Simulation summary

Compound  Case  Method  Remark  Site-to-site standard deviation of the initial-state Ge 2p binding energy shift [eV]
HfO₂ layer on the (001) surface of germanium  mean line of the regular Ge atoms inside the Ge in a stack  PBEsol on HSE06 geometries  one small model of the interface  0.07
GeO₂ layer on the (110) surface of germanium  mean line of the regular Ge atoms inside the Ge in a stack  PBEsol on HSE06 geometries  one small model of the interface  0.03
SiO2 on Si0.5Ge0.5(001) strained to Si  mean line of the regular Ge atoms inside the Si0.5Ge0.5 in a stack  PBEsol on HSE06 geometries  one small model of the interface; the alloy is an ordered stand-in  0.05